- CuZn (space group R3̄m), (112̄0)-oriented surface, 5.2 Å film: PBEsol work function 4.11 eV
- CoSi₂, thin film exposing the (110) face, about 11 Å thick: PBEsol work function 4.94 eV
- WMoTe₄ (space group Pmn2₁), free-standing 2D crystal, 2 layers: r2SCAN work function 4.56 eV
- NbC (space group F-43m), (110) surface, 6.8 Å film: LDA work function 4.24 eV; vs measured: NbC (Fm-3m): work function = 3.8 eV
- AgAl6 (space group C2/m), (100) surface, 8.7 Å film: PBEsol work function 4.34 eV
- Zr₃CN₂ (space group P3̄m1), (101̄0)-oriented surface, 11.3 Å film: optB88-vdW work function 3.81 eV
- LaSe, thin film exposing the (110) face, about 8 Å thick, with Lu for the outermost La: PBEsol work function 3.39 eV
- L12 Fe₃Ga, (111)-oriented surface, 8.3 Å film: PBEsol work function 4.93 eV